Formula  System  Functional  E_vac − E_F [eV]
Co (cobalt metal)  film with its surfaces parallel to the (111) planes, t ≈ 10 Å, outermost Co atoms replaced with Fe  PBEsol  5.2